Computed values

DFT (r2SCAN) gives an In dangling bond (backed by two As and one O) near the interface of Al2O3 on In-terminated InAs(001) (0.5 Å into the InAs from interface 2, the lower cation-terminated (001) face of InAs against Al2O3, Fermi level at the VBM of InAs, against H2 molecules) (remark: one site in one model; not checked against measurements) a ΔEf (q = 0) from the H-terminated site of 0.12 eV.